Simulation summary

gas-phase reaction GeCl(NMe2)3 → Ge(NMe2)3 + Cl | ωB97M-V//PBE0-D3(BJ) | bond-breaking enthalpy at 298 K 414.9 kJ mol⁻¹ | reaction Gibbs free energy at 298 K and 1 bar 376 kJ mol⁻¹ | reaction Gibbs free energy at 500 K and 1 bar 348 kJ mol⁻¹ | reaction Gibbs free energy at 700 K and 1 bar 320 kJ mol⁻¹
gas-phase reaction SnH2(PMe3) → SnH2 + PMe3 | r2SCAN-D4//PBE0-D3(BJ) (remark: not checked against measurements) | bond-breaking enthalpy at 298 K 130.0 kJ mol⁻¹
gas-phase reaction MoCl4(NH2) → MoCl4 + NH2 | PBE0-D3(BJ) (remark: not checked against measurements) | bond-breaking enthalpy at 298 K 210.3 kJ mol⁻¹ | ΔS<sub>rxn</sub> at 298 K and 1 bar 163 J/(mol K)
gas-phase reaction WCl5(SMe2) → WCl5 + Me2S | ωB97M-V//PBE0-D3(BJ) (remark: this method missed its lab check; spin-orbit coupling is treated only roughly) | bond-breaking enthalpy at 298 K 92.0 kJ mol⁻¹ | reaction Gibbs free energy at 298 K and 1 bar 42 kJ mol⁻¹ | reaction Gibbs free energy at 500 K and 1 bar 8 kJ mol⁻¹ | reaction Gibbs free energy at 700 K and 1 bar -24 kJ mol⁻¹
gas-phase reaction Ir(acnac)3 → Ir(acnac)2 + acnac, acnac: 4-methylamino-3-penten-2-onato | PBE0-D3(BJ) (remark: not checked against measurements) | bond-breaking enthalpy at 298 K 305.6 kJ mol⁻¹ | ΔS<sub>rxn</sub> at 298 K and 1 bar 239 J/(mol K)
gas-phase reaction Cr(thd)3 → Cr(thd)2 + thd, thd: 2,2,6,6-tetramethyl-3,5-heptanedionato | PBE0-D3(BJ) (remark: not checked against measurements) | bond-breaking enthalpy at 298 K 339.2 kJ mol⁻¹ | ΔS<sub>rxn</sub> at 298 K and 1 bar 245 J/(mol K)
the gas-phase reaction MoCl2(OH)3 → MoCl2(OH)2 + OH | ωB97M(2)//PBE0-D3(BJ) (remark: not checked against measurements) | bond-breaking enthalpy at 298 K 302.7 kJ mol⁻¹
gas-phase reaction La(tBu)Cl2 → LaCl2 + tBu | r2SCAN-D4//PBE0-D3(BJ) (remark: not checked against measurements) | bond-breaking enthalpy at 298 K 226.7 kJ mol⁻¹
gas-phase reaction InF3(NHMe2) → InF3 + HNMe2 | ωB97M-V//PBE0-D3(BJ) (remark: this method missed its lab check) | bond-breaking enthalpy at 298 K 158.8 kJ mol⁻¹ | reaction Gibbs free energy at 298 K and 1 bar 114 kJ mol⁻¹ | reaction Gibbs free energy at 500 K and 1 bar 81 kJ mol⁻¹ | reaction Gibbs free energy at 700 K and 1 bar 49 kJ mol⁻¹
gas-phase reaction SiCl3(NMe2) → SiCl3 + NMe2 | PBE0-D3(BJ) (remark: not checked against measurements) | bond-breaking enthalpy at 298 K 384.5 kJ mol⁻¹ | ΔS<sub>rxn</sub> at 298 K and 1 bar 187 J/(mol K)
gas-phase reaction Si(NHMe)4 → Si(NHMe)3 + NHMe | r2SCAN-D4//PBE0-D3(BJ) (remark: not checked against measurements) | bond-breaking enthalpy at 298 K 408.1 kJ mol⁻¹
gas-phase reaction TeMe(iBu) → TeMe + iBu | ωB97M-V//PBE0-D3(BJ) (remark: spin-orbit coupling is treated only roughly) | bond-breaking enthalpy at 298 K 212.2 kJ mol⁻¹ | reaction Gibbs free energy at 298 K and 1 bar 160 kJ mol⁻¹ | reaction Gibbs free energy at 500 K and 1 bar 122 kJ mol⁻¹ | reaction Gibbs free energy at 700 K and 1 bar 85 kJ mol⁻¹